DFT results

The neutral point defect V_S (site 2 of 4) in NbSSe (P3m1) (36-atom cell, from the pure elements) was studied in r2SCAN (remark: doubtful: it includes the strain energy of another functional's geometry), where its ΔE_f equals 2.62 eV.
Within SevenNet-l3i5 (machine-learned potential), a neutral H interstitial in BaEuSi4 (P-3m1) (24-atom cell, from the pure elements) is found to have a ΔE_f of -0.12 eV.
Within r2SCAN, the neutral point defect Hf_Ge in HfTiGe₂O₈ (Immm) (36-atom cell, from the pure elements) (remark: doubtful) is found to have a ΔE_f of -5.42 eV.
A neutral Si-on-Sn antisite (site 2 of 3) in Sn3GeSi2N8 (Pm) (28-atom cell, from the pure elements) was studied in MS2 (remark: doubtful: it includes the strain energy of another functional's geometry), where its ΔE_f equals -2.39 eV.
A neutral Pd vacancy in K2PdC2 (P-3m1) (30-atom cell, from the pure elements) was studied in SevenNet-l3i5 (machine-learned potential), where its ΔE_f equals 1.68 eV.
The neutral point defect V_Na in ferroelectric sodium nitrite (32-atom cell, from the pure elements) was studied in PBE+D3(BJ) (remark: doubtful: it includes the strain energy of another functional's geometry), where its ΔE_f equals 4.23 eV.
The neutral point defect Ta_W in TaW₂N₃ (P-6m2) (24-atom cell, from the pure elements) was studied in PET-MAD-S 1.6 (machine-learned potential), where its ΔE_f equals -2.42 eV.
Within PET-OMat-S (machine-learned potential), the neutral point defect Bᵢ in NbAl₁₂ (Im-3) (26-atom cell, Al-rich) is found to have a ΔE_f of 0.60 eV.
The neutral point defect Pt_Li in LiPtF₆ (R-3) (32-atom cell, from the pure elements) was studied in PBEsol, where its ΔE_f equals 4.18 eV.
The neutral point defect Bᵢ in TiNi₂AuZn₂ (P4mm) (24-atom cell, from the pure elements) was studied in r2SCAN (remark: doubtful: it includes the strain energy of another functional's geometry), where its ΔE_f equals 0.13 eV.
Within r2SCAN, a neutral Ti vacancy in Ti2InN (P63/mmc) (32-atom cell, from the pure elements) is found to have a ΔE_f of 2.69 eV.
Within WC, the neutral point defect V_O (6-fold site) in strontium gallium tantalate (I4/m) (30-atom cell, from the pure elements) (remark: doubtful: it includes the strain energy of another functional's geometry) is found to have a ΔE_f of 5.79 eV.
The neutral point defect V_O (site 2 of 4) in AgInPt₃O₈ (R3m) (26-atom cell, from the pure elements) was studied in LDA (remark: doubtful: it includes the strain energy of another functional's geometry), where its ΔE_f equals 3.10 eV.
A neutral P interstitial in Ga2PAs (R3m) (32-atom cell, from the pure elements) was studied in PBE (remark: doubtful: it includes the strain energy of another functional's geometry), where its ΔE_f equals 4.09 eV.
Within PET-OMat-S (machine-learned potential), the neutral point defect Pb_S in B1 lead monosulfide (54-atom cell, S-rich) is found to have a ΔE_f of 4.22 eV.
Within revPBE, the neutral point defect Hᵢ in Ti₅SiN₈ (I-4) (28-atom cell, from the pure elements) (remark: doubtful: it includes the strain energy of another functional's geometry) is found to have a ΔE_f of 0.32 eV.